First-principles data

Compound; Case; Theory; Remark; Result
polar orthorhombic (Pca2_1) ZrO2, Al on 3.12% of cation sites, Gd on 3.12% of cation sites, compensating O vacancies on 1.56% of O sites; stress-free, one quasi-random Zr30AlGdO63 cell, uniform polarization reversal with oxygen crossing the cation planes, through Pbcm; r2SCAN+rVV10; 4f levels left out; "transition-state volume per cation 33.26 Å^3; calculated electronic band gap (at the transition state) 3.92 eV"
Ti-substituted HfO2 (monoclinic, P21/c) with a Ti cation fraction of 6.25%; clamped to the polar phase's (111) plane at -2% biaxial strain, in its own lowest orientation, one quasi-random Hf30Ti2O64 cell; r2SCAN+rVV10; the monoclinic phase is strongly distorted; "volume per cation 33.88 Å^3; half the trace of the in-plane stress tensor (tensile positive) -4.0 GPa"
polar orthorhombic (Pca21) Hf0.5Zr0.5O2 with Mg on 3.12% of the cation sites and compensating vacancies on 1.56% of the O sites; (001) film at 0% biaxial strain, one quasi-random Zr16Hf15MgO63 cell; r2SCAN+rVV10; -; "volume per cation 33.50 Å^3; avg. polar displacement of anions vs. ideal fluorite lattice sites 0.272 Å; half the trace of the in-plane stress tensor (tensile positive) 0.0 GPa"
polar orthorhombic (Pca21) Hf0.5Zr0.5O2 with Ba on 9.38% of the cation sites and compensating vacancies on 4.69% of the O sites; stress-free, one quasi-random Zr15Hf14Ba3O61 cell; r2SCAN+rVV10; a more distorted form of the stress-free polar phase is lower; "volume per cation 34.76 Å^3; avg. polar displacement of anions vs. ideal fluorite lattice sites 0.264 Å"
(Zn, Ti)-codoped w-GaN with Zn on 25% and Ti on 25% of cation sites; stress-free, one quasi-random Ga24Zn12Ti12N48 cell, uniform polarization reversal through the layered hexagonal structure; r2SCAN+rVV10; -; "transition-state volume per cation 22.37 Å^3; saddle-point c/a ratio 1.349; calculated electronic band gap (at the transition state) 1.00 eV"
monoclinic (P21/c) Hf0.5Zr0.5O2 with Ti on 6.25% of the cation sites; clamped to the polar phase's (111) plane at +2% biaxial strain, in its own lowest orientation, one quasi-random Hf15Zr15Ti2O64 cell; r2SCAN+rVV10; -; "volume per cation 33.23 Å^3; half the trace of the in-plane stress tensor (tensile positive) -2.0 GPa"
polar orthorhombic (Pca21) Hf0.5Zr0.5O2 with Y on 6.25% of the cation sites and compensating vacancies on 1.56% of the O sites; (001) film at -2% biaxial strain, one quasi-random Hf15Zr15Y2O63 cell; r2SCAN+rVV10; -; "volume per cation 32.96 Å^3; avg. polar displacement of anions vs. ideal fluorite lattice sites 0.284 Å; half the trace of the in-plane stress tensor (tensile positive) -9.7 GPa"
polar orthorhombic (Pca2_1) HfO2, Gd on 3.12% of cation sites, Sc on 3.12% of cation sites, compensating O vacancies on 1.56% of O sites; stress-free, one quasi-random Hf30GdScO63 cell, lowest unconstrained path found for polarization reversal in 32 formula units; r2SCAN+rVV10; 4f levels left out; "transition-state volume per cation 33.09 Å^3; calculated electronic band gap (at the transition state) 3.85 eV"
(Be, Ge)-codoped w-AlN with Be on 16.7% and Ge on 16.7% of cation sites; stress-free, one quasi-random Al32Be8Ge8N48 cell; r2SCAN+rVV10; -; "volume per cation 20.09 Å^3; c/a axial ratio 1.610; ū (cell-averaged internal parameter) 0.3798"
GaN (wurtzite), B content 4.17% of cation sites; (0001) film at -1% biaxial strain, one quasi-random Ga46B2N48 cell, uniform polarization reversal through the layered hexagonal structure; r2SCAN+rVV10; -; "transition-state volume per cation 22.17 Å^3; saddle-point c/a ratio 1.687; calculated electronic band gap (at the transition state) 2.71 eV"
monoclinic (P21/c) Hf0.5Zr0.5O2; clamped to the polar phase's (111) plane at +3% biaxial strain, in its own lowest orientation, one quasi-random Hf16Zr16O64 cell; r2SCAN+rVV10; -; "volume per cation 33.98 Å^3; half the trace of the in-plane stress tensor (tensile positive) 0.8 GPa"
monoclinic (P21/c) Hf0.5Zr0.5O2 with Zn on 3.12% of the cation sites and compensating vacancies on 1.56% of the O sites; clamped to the polar phase's (001) plane at -2% biaxial strain, in its own lowest orientation, one quasi-random Zr16Hf15ZnO63 cell; r2SCAN+rVV10; -; "volume per cation 33.63 Å^3; half the trace of the in-plane stress tensor (tensile positive) -9.5 GPa"
polar orthorhombic ZrO2 (space group 29) with a cation-site Ge fraction of 6.25%; (001) film at -1% biaxial strain, one quasi-random Zr30Ge2O64 cell, uniform polarization reversal with oxygen crossing the cation planes, through Pbcm; r2SCAN+rVV10; -; "transition-state volume per cation 32.64 Å^3; calculated electronic band gap (at the transition state) 4.08 eV"
wurtzite-type AlN substituted with beryllium on 12.5% of the cation sites and compensating nitrogen vacancies on 4.17% of the nitrogen sites; stress-free, one quasi-random Al42Be6N46 cell; r2SCAN+rVV10; -; "volume per cation 20.41 Å^3; c/a axial ratio 1.598; ū (cell-averaged internal parameter) 0.3835"
Ti-substituted wurtzite Zn0.67Mg0.33O (cation-site fraction 2.08%) with compensating cation vacancies (cation-site fraction 2.08%); stress-free, one quasi-random Zn30Mg16TiO48 cell, uniform polarization reversal through the layered hexagonal structure; r2SCAN+rVV10; -; "transition-state volume per cation 22.65 Å^3; saddle-point c/a ratio 1.357; calculated electronic band gap (at the transition state) 1.96 eV"
P42/nmc-phase Hf0.5Zr0.5O2 whose cation sites are 12.5% In and whose O sites are 3.12% vacant, the vacancies compensating the dopant; stress-free, one quasi-random Hf14Zr14In4O62 cell; r2SCAN+rVV10; -; volume per cation 33.34 Å^3